Calculated properties

- oxidation of the Si-H bond of SiH(GeH3)2-H (SiGe cluster model) by H2O2(aq) with NH3(aq), multi-step oxidation pathway, 3 extra explicit waters, 1 mol L⁻¹ pre-associated etchant: ωB97M-V/SMD//B3LYP-D4 (remark: this method missed its lab check) effective activation Gibbs energy at 25 °C (maximum rise above the lowest preceding minimum, reactants included) 118.0 kJ mol⁻¹, log10 k (Eyring, per bond, k in s⁻¹, 25 °C, 1 M preassociated etchant) -7.9
- the aqueous cleavage of the Si-N bond of SiF3-NHSiH3 (a cluster model of silicon nitride) by acid hydrolysis with H3O⁺, 4 further explicit waters, etchant at 1 mol/L, associative path: r2SCAN-D4/SMD//B3LYP-D4 (remark: this method missed its lab check; probably too high, as the hydronium must stay beside the bond; ωB97M-V's Si-N barriers are far below those from measured etch rates) effective activation Gibbs energy at 25 °C (maximum rise above the lowest preceding minimum, reactants included) 37.0 kJ mol⁻¹, log₁₀(k_TST/s⁻¹) per bond (25 °C, [etchant] = 1 M) 6.3